First-principles data

| Crystal | Symmetry | Case | Method | Result |
|---|---|---|---|---|
| Se4O9 | R-3 | -3% biaxial strain in the (0001) plane | r2SCAN+D3(BJ) | lowest optical phonon at the zone centre (negative if imaginary) 78.94 cm⁻¹ |
| P2Pd2Zr | P-3m1 | - | hybrid DFT (HSE06) | volume 16.3 Å³/atom |
| NbRuTa2 | P4/mmm | - | rev-vdW-DF2 | density of states within about 0.2 eV of the Fermi level 0.508 states/eV per atom; mean Fermi velocity 5.550 10⁵ m/s |
| CaGa2N4Si | I-42m | - | DFT (r2SCAN) | static dielectric constant 11.2 |